{"compound": "Co4LaB", "space_group": "P6/mmm", "method": "r2SCAN meta-GGA", "volume [Å³ per atom]": 13.0}
{"compound": "Ni4Ca3As4", "space_group": "Immm", "method": "r2SCAN meta-GGA", "interband ε2 (3 eV)": 6.2, "interband ε2 (5 eV)": 7.0}